Computed values

Calculations on tungsten replacing niobium in Ru<sub>3</sub>Nb<sub>2</sub>Ca (P4/mmm) (1 in 8) with r2SCAN+rVV10 yield a substitutional energy of 1.29 eV.
With r2SCAN+D3(BJ)-ATM, we obtain for a (10-10)-oriented surface of CuHf<sub>6</sub>Te<sub>2</sub> (P-62m) (6.5 Å film) a DOS within ~0.2 eV of E<sub>F</sub> of 1.333 states/eV per atom.